Calculations on KNaAsH [P3m1] with RPA@r²SCAN yield a formation energy of -0.42 eV/atom.